[PBE+D3] Be2(BO3)(OH) (#61): calculated band gap = 6.04 eV
[hybrid DFT (HSE06)] alpha-CoI2 (#164): calculated band gap = 2.77 eV
[SCAN] K2Mn(SO4)2·2H2O (#2): calculated band gap = 3.91 eV
[BEEF-vdW] K4Nb2S11 (#29): calculated band gap = 1.48 eV
[revPBE] Li2ZrF6 (P-31m): calculated band gap = 6.75 eV
[PBEsol-1/2] Rb(H2SeO3)(HSeO3) (P212121), on the r2SCAN structure: calculated band gap = 5.40 eV [expt.: optical gap 4.84 eV (single crystal, 293 K, optical absorption edge)]
[GLLB-SC] VMoO5 (#85), r2SCAN+U+rVV10 relaxed structure: calculated band gap = 2.75 eV [expt.: optical gap 0.9 eV (direct allowed plot, lower of two edges, photoacoustic spectroscopy)]
[hybrid DFT (HSE06)] Na3VB6O13 (#19), geometry: r2SCAN (remark: it relaxed far from the starting structure): calculated band gap = 5.17 eV